Calculated properties

Calculations on Mn incorporated on the Fe sublattice (12-fold site) in Fe2As (diiron arsenide) [P4/nmm] (1 in 16) with r2SCAN yield a density of states within about 0.4 eV of the Fermi level of 0.770 states/eV per atom, a spin polarisation near the Fermi level of -32.14 %, a net spin moment of the cell of 39.83 μB and a largest spin moment on one atom of 2.747 μB. Calculations on a neutral P vacancy in wurtzite gallium monophosphide (36-atom cell) with PBEsol yield a mean outward shift of the defect site's first shell of neighbours of -0.181 Å and a largest shift of a host atom of 0.320 Å. With PBEsol, we obtain for the (010) surface of MnP-type platinum monogermanide (7.4 Å film) a mean distance to the nearest neighbour of 2.461 Å, a distance between the film's outermost nuclei of 5.736 Å and a shortest distance between two atoms of 2.433 Å. With PBE, we obtain for ordered Mg0.4Cd0.4Hg0.2S0.2Se0.8 [Pm] (remark: doubtful: it includes the strain energy of another functional's geometry) an energy of formation of -0.80 eV/atom.